HSE06 predicts that Ba₂Pd₂TeSeO₁₂ (space group C2) (at the lattice parameters of Ca₂Pd₂TeSeO₁₂) has a calculated VBM–CBM gap of 3.38 eV.

mBEEF predicts that LaCu₂Ga (space group R3̄m) has a volume of 19.3 Å^3/atom.

PET-MAD-S 1.6 (machine-learned potential) gives Ta₃W₂Mo (space group Cmmm) ((100) biaxial strain, ε = +1%) a volume of 17.0 Å^3/atom.

AM05 gives SrMgO₄ (space group C2) ((100) biaxial strain, ε = +0.5%) a me* of 1.44 m_0.

r2SCAN predicts that Nb3Si4C7 (space group R3m) has an electronic density of states near the Fermi level (within about 0.4 eV) of 0.337 states/eV per atom.

PBEsol gives SrAg₂Se₂ (space group C2/c) (at the lattice parameters of SrAg₂Te₂) (remark: doubtful) a mh* (harmonic average over directions) of 0.375 m_0.

PBEsol gives CrCo₅ (space group P6̄2m) (remark: doubtful) an electronic density of states near the Fermi level (within about 0.2 eV) of 1.048 states/eV per atom, a spin polarization near the Fermi level of -20.67 % and a largest atomic spin magnetic moment of 1.293 Bohr magnetons.

HSE06 predicts that Sr₂NiPd (space group P6₃/mmc) has a calculated VBM–CBM gap of 0.00 eV.

HSEsol+SOC predicts that In₃Ag₂Co₂Sb₃ (space group P3m1) (-3.6% strain along [11̄00], no Poisson relaxation) has an electronic density of states near the Fermi level (within about 0.2 eV) of 0.339 states/eV per atom, a total energy per atom referenced to zero strain of 10.84 meV per atom and an applied uniaxial stress (σ > 0 for tension) of -4.941 GPa.

BEEF-vdW predicts that Eu₂BiSb₂ (space group Immm) (uniaxial [010] strain of +2%) has an electronic density of states near the Fermi level (within about 0.2 eV) of 1.310 states/eV per atom, a spin polarization near the Fermi level of 74.04 % and a largest atomic spin magnetic moment of 6.567 Bohr magnetons.

PET-OMAD-S (machine-learned potential) gives Hg2Zn3S5 (space group R3m) (-3% uniaxial strain along [1-100]) a volume of 21.3 Å^3/atom.

mBEEF predicts that Yb₂NiPdSb₂ (space group P4̄m2) (at the lattice parameters of Yb₂PdPtSb₂) (remark: 4f moments left out) has a net magnetization of 0.00 μ_B/atom.

M08-HX predicts that MgHg₃S₂Se₂ (space group Fmm2) has a calculated VBM–CBM gap of 3.22 eV.

vdW-DF-cx predicts that MgCoIrSn (space group F4̄3m) ((110) biaxial strain, ε = -1.5%) has a net magnetization of 0.05 μ_B/atom.

PBEsol gives CaAuAg₃ (space group I4mm) (at the lattice parameters of CaAuCd₃) an electronic density of states near the Fermi level (within about 0.2 eV) of 0.406 states/eV per atom, a GH of 14.36 GPa, an E_VRH of 38.38 GPa, an elastic tensor component C11 of 48.19 GPa, an elastic tensor component C12 of 28.58 GPa and an elastic tensor component C13 of 34.00 GPa.

SevenNet-l3i5 (machine-learned potential) gives Ti₇Mo₆ (space group R3̄m) a volume of 17.0 Å^3/atom.

HSE06 predicts that Ga₅N₂P₂As (space group Imm2) (uniaxial [010] strain of +1%) has a calculated direct band gap of 1.350 eV.

r2SCAN predicts that RbBrF₆ (space group R3̄m) (at the lattice parameters of CsBrF₆) has a bulk modulus B of 8 GPa.

HSE06 gives Sr2TaZrO6 (space group R-3) a calculated VBM–CBM gap of 0.00 eV.

PET-OMat-S (machine-learned potential) predicts that FePtSi (space group P63/mmc) has an E_form of -0.37 eV atom⁻¹.

HISS+SOC gives C₁₀H₈I₂N₂Ni (space group C2/c) (at the lattice parameters of C₁₀H₈I₂N₂Pt) a calculated VBM–CBM gap of 2.44 eV.

r²SCAN+D3(BJ) gives C12H14Cl4N4O2Pt (space group P-1) (remark: doubtful) a mh* (harmonic average over directions) of 8.246 m_0.

SCAN gives TlIrS2 (space group P63/mmc) a volume of 20.2 Å^3/atom.

MACE-MPA-0 (machine-learned potential) gives BaTaIrO₆ (space group P312) a bulk modulus B of 83 GPa.